Calculated properties

| Formula | Space group | Method | Conduction-band effective mass [m_e] |
|---|---|---|---|
| Pb2HfSnS6 | #25 | GLLB-SC | 1.07 |
| Sc2GeSiO7 | Cm | WC | 2.36 |